Computed values

LAK on r²SCAN geometries run on amorphous InGaZnO4 (cooled at 270 K/ps), Ga atom (bonded to 4 O; 3.24 Å from the defect) at interstitial H (charge -1; as H on metal; nearest metals Ga at 1.6 Å, Ga at 2.3 Å, In at 2.5 Å, Ga at 3.0 Å and Ga at 3.2 Å) (remark: such values missed their lab check; a learned potential made the glass; usually not the lowest form at this charge) finished: ⁷¹Ga C_Q = -15.8 MHz